crystal & case & functional & shortest bond from adsorbate Al to surface Rh [Å] & shortest bond from adsorbate Al to surface Al [Å] & shortest bond from adsorbate C to surface Rh [Å] & longest Al-C bond length within the adsorbate [Å] & C-H bond length within the adsorbate [Å] \\
\hline
Al(CH₃)₂ adsorbed on (110)-oriented, Al/Rh-terminated RhAl after prior adsorption of 3.0 PF₃ per nm² & 1.01 nm² cell & rev-vdW-DF2 & 2.43 & 2.96 & 2.26 & 2.38 & 1.10 \\